(2×1)-reconstructed Si0.5Ge0.5(100) surface with each dimer atom terminated by one fluorine atom, etch step (*Ge)(*GeF)(*Si)SiF + F2(g) → (*GeF)(*Si)SiF2 + *GeF (F2 breaking the Si-Ge back bond), Si site, nearest neighbors before the step: F 1.59 Å, Si 2.35 Å, Ge 2.39 Å, Ge 2.47 Å, bond broken: 2.39 Å, cell area: 1.22 nm² | r2SCAN+rVV10 (remark: one random arrangement of the alloy) | product Si-F bond length (new bond) 1.58 Å | product Ge-F bond length (new bond) 1.81 Å
amorphous GeSe, one H2O molecule, at one cell's bottleneck, in a ring of 8 Ge and 6 Se atoms, centred 2.29 Å from the nearest atom of the undisturbed glass, closest contact O to Ge 2.09 Å | transition-state theory on r2SCAN+rVV10 (remark: not checked against measurements; a learned potential made the glass; a lower path may be missing; uncertain by an order of magnitude or more; a real film may be far more permeable) | base-10 logarithm of the gas permeability of that cell in mol/(m·s·Pa) at 200 °C in the dilute limit -22.1 | base-10 logarithm of the gas permeability of that cell in mol/(m·s·Pa) at 400 °C in the dilute limit -20.2
CoFe (Pm-3m), in shear on (110) along [001], other stresses relaxed | DFT-PBEsol (remark: not checked against measurements; in PBEsol an instability sets in before the peak) | γ_eng at τ_peak 24.5 %
near-interface O vacancy in SiO2/4H-SiC(11-20), 1.2 Å into the amorphous SiO2 from interface 1, total charge 0, reaction: Si-Si + H2 → Si-H + H-Si | RPBE (remark: one path at one site in one model; not checked against measurements) | barrier for the forward reaction 1.52 eV | reverse activation energy 2.10 eV | ΔE = E_final − E_initial -0.58 eV
reaction chd* → cyclo[CH2CHCHCHCHCH]* + H* on Rh(111) precovered with 1.3 hfac per nm², 1.57 nm² cell, chd: 1,3-cyclohexadiene, hfac: hexafluoroacetylacetonate | harmonic transition-state theory on optB88-vdW//rev-vdW-DF2 (remark: the same calculation in rev-vdW-DF2 missed its lab check on clean surfaces' barriers; may be too fast, as any rise to the separated fragments isn't counted) | decadic logarithm of the forward rate coefficient in s⁻¹ at 200 °C 10.4 | decadic logarithm of the forward rate coefficient in s⁻¹ at 300 °C 10.9 | decadic logarithm of the forward rate coefficient in s⁻¹ at 400 °C 11.3
the aqueous cleavage of the Si-Si bond of SiH2(OH)-SiH3 (a cluster model of silicon) by NH2O⁻, 3 further explicit waters, etchant at 1 mol/L, associative path | LC-ωPBE-D3(BJ)/SMD//B3LYP-D4 (remark: this method missed its lab check) | maximum Gibbs energy rise from the reactants or any minimum to a later transition state at 25 °C 44.5 kJ/mol | log10(k_Eyring/s⁻¹) per bond at 25 °C with 1 mol/L etchant 5.0
rhombohedral LaAlO3 (R-3c), interstitial Zn | DFT-r2SCAN (remark: this charge state isn't settled) | shortest Zn–O bond length, q = 0 2.01 Å
non-crystalline In-Ga oxide of metal composition In:Ga = 1:2, O atom (neighbours Ga at 1.83 Å (which has 4 O), In at 2.08 Å (5 O), In at 2.20 Å (6 O)), sample 3, generated by quenching, no defect introduced, smeared by 1 eV, energy axis anchored to the peak position measured for ZnO | r2SCAN with half a core hole (remark: such values missed their lab check; a learned potential made the glass) | O K-edge absorption onset at a cross section of 0.25 Mb 531.83 eV | O K-edge absorption centroid position in the 528–548 eV window 538.63 eV | E_peak (O K-edge XAS, peak 1 of 2) 535.0 eV | absorption peak position E_peak at the O K edge (peak 2 of 2) 537.8 eV
3C-SiC (F-43m), Cu on Si's site, 3C polytype, charge 0, spin 3/2, about Td symmetry, nucleus: Si with 4 C at 1.88 to 1.89 Å, 6.17 Å from the atom with the most spin, mean of 12 alike | PBEsol on HSE06 geometries (remark: the isotropic part lacks core polarization) | ²⁹Si isotropic hyperfine coupling constant -0.25 MHz | ²⁹Si anisotropic HFCC A_aniso (A∥ = A_iso + 2A_aniso) -0.32 MHz
splitting of surface-bound SiIOCH(CH3)2 into surface-bound SiOCH(CH3)2 and one iodine adatom on the silicon/titanium-terminated (131) face of C54 TiSi2 (a-axis shortest, c-axis longest) | harmonic transition-state theory on RPBE//rev-vdW-DF2 | decadic logarithm of the forward rate coefficient in s⁻¹ at 200 °C 12.3 | decadic logarithm of the forward rate coefficient in s⁻¹ at 300 °C 12.3 | decadic logarithm of the forward rate coefficient in s⁻¹ at 400 °C 12.3 | common logarithm of the rate constant of the back reaction in s⁻¹ per site, at 300 °C and unit coverages 8.5
Mn-doped wurtzite ZnO with Mn on 8.33% of cation sites, zero stress, one Zn44Mn4O48 SQS supercell, coherent switching path through the planar layered-hexagonal structure | HSE06 on r2SCAN+rVV10 geometries (remark: a structure has almost no gap, so the k-mesh may be too coarse) | calculated energy gap (at the transition state) 1.43 eV
InP (indium monophosphide), defect pair of P-site C and the H interstitial, lowest formation energy configuration for each q | DFT-r2SCAN | relaxation volume in charge state 0 -7.5 Å^3 | strain derivative of the formation energy in charge state 0 under tensile biaxial strain in the (001) plane 29 meV/% | rate of change of the formation energy with uniaxial-stress tensile strain along [110], q = 0, lowest value over orientations -1 meV/% | strain derivative of the defect formation energy for uniaxial stress along [110] (tensile strain positive), charge state 0, maximum over defect orientations 29 meV/%
HBr/β-Si3N4(10-10) adsorption system with site densities of 4.5 per nm² for NH2 and 4.5 per nm² for NH, intact molecule, surface coverage 0.76 nm^-2 | r2SCAN+rVV10 (remark: not checked against measurements; at best metastable, as a reacted form is lower in r2SCAN+rVV10) | ΔE_ads (negative means binding) -0.27 eV
EtNH2 adsorbed on bare monoclinic ZrO2(-111), intact molecule, surface coverage 0.75 nm^-2 | r2SCAN+rVV10 | shortest N-Zr bond length between adsorbate and surface 2.38 Å | d_min(H···O) for N-H···O hydrogen bonds donated by the adsorbate 1.93 Å | largest change in N-H bond length on adsorption 0.021 Å | largest change in C-N bond length on adsorption 0.013 Å
bare tetragonal SrTiO3(001), TiO2-ended, ordered monolayer of the thiol C10H5F17S (R-SH → RS* + H*, R = 1H,1H,2H,2H-perfluorodecyl, H* on a surface anion), 1.65 molecules per square nanometre, with 1 in the computational cell | rev-vdW-DF2 (remark: not checked against measurements) | ΔE_rxn per molecule (vs uncoated surface + gas, negative if favourable) -2.10 eV | energy change per unit area on reaction of the gas with the uncoated surface (negative if energy is released) -3.5 eV/nm²
hexagonal boron nitride, defect pair of N-site O and a B vacancy defect, expt. lattice, q = 0, C2v | DFT-HSE06 | average O–B bond length over 2 bonds to the defect O 1.384 Å
[Cr(C2H3N3)2(H2O)4]³⁺(aq), octahedral, quartet, ligand bound by 2 ring N, protonated at ring N ×2; ligand, in any protonation state: 1,2,4-triazole | ωB97M-V/SMD//B3LYP-D4 with no outer waters | E(HOMO) -10.930 eV | lowest unoccupied molecular orbital (LUMO) energy (state may be diffuse) -0.312 eV | solvation free energy (continuum model) -1625.7 kJ/mol | electric dipole moment μ (centre-of-mass origin) 5.73 D
non-crystalline Ga-Zn oxide of metal composition Ga:Zn = 5:1, O atom (neighbours Ga at 1.85 Å (which has 4 O), Ga at 1.85 Å (4 O), Ga at 1.89 Å (5 O)), sample 8, generated by quenching, no defect introduced, smeared by 1 eV, energy axis anchored to the peak position measured for ZnO | LAK with a full core hole on r2SCAN geometries (remark: such values missed their lab check; a learned potential made the glass) | O K-edge absorption onset at a cross section of 0.25 Mb 533.30 eV | O K-edge absorption centroid position in the 528–548 eV window 539.00 eV | E_peak (O K-edge XAS, peak 1 of 3) 535.1 eV | absorption peak position E_peak at the O K edge (peak 2 of 3) 538.5 eV | position of the 3rd of 3 oxygen K-edge X-ray absorption peaks 542.1 eV
alpha-quartz silicon(IV) oxide (P3_221, No. 154), defect pair of Si-site Hf and O-site S, charge +1, spin 1/2, about C1 symmetry, nucleus: O with 1 Si at 1.61 Å and 1 Hf at 1.89 Å, 2.9 Å from the atom with the most spin | DFT-HSE06 | ¹⁷O principal hyperfine coupling constant (smallest in magnitude) -1.10 MHz | principal component of A(¹⁷O) with the second-largest magnitude -1.20 MHz | principal component of A(¹⁷O) with the largest absolute value -9.90 MHz | core contribution to the ¹⁷O Fermi contact term 2.17 MHz
a bilayer of α-In2Se3-type In2S3 (fourfold side up) on α-In2Se3-type In2S3 (fourfold side down) in AbBcA BaCcB stacking, under a vertical pressure of 1 GPa, sites lettered from the bottom, anions in capitals | HSE06 on r2SCAN+rVV10 geometries (remark: not checked against measurements; a layer's own planes slip at some shifts, so it may keep its form only by symmetry) | calculated energy gap 1.82 eV
hexagonal TiB2 (titanium diboride) (P6/mmm, No. 191), interstitial Mg (Mg(i)) diffusion | DFT-r2SCAN | magnesium Bader net charge in the minimum-energy state 1.49 e | magnetic moment of Mg in the lowest-energy state 0 μ_B | defect-induced volume change upon relaxation, lowest-energy state 22.1 Å^3 | closest Mg-B contact in the lowest-energy structure 1.98 Å | closest Mg-Ti contact in the lowest-energy structure 2.45 Å
PtAl2 (Fm-3m), Fe on Al's site, rich limits set by the pure elements or spontaneous vacancies, ignoring other compounds | DFT-r2SCAN (remark: not checked against measurements) | dissolution energy of Fe from bulk Fe (Pt-rich) 0.23 eV | dissolution energy of Fe from bulk Fe (Al-rich) 1.68 eV
the gas-phase protolysis Al(CH3CH(CH3)O)(CH3O)(CH3) + CH3OH → Al(CH3CH(CH3)O)(CH3O)2 + CH4 | ωB97X-D3(BJ) | 298 K reaction entropy at 1 bar -33.3 J/(mol K) | change in zero-point energy on reaction -0.1 kJ/mol
cubic C (carbon) (Fd-3m, No. 227), Mg–vacancy pair, spin state with total moment 2 μB for defect charge -2 and 1 μB for defect charge -3 | HISS (remark: an unsure charge correction) | generalised configuration coordinate offset ΔQ between the -2 and -3 charge states 0.46 amu^½ Å | largest single-atom relaxation between charge states -2 and -3 0.07 Å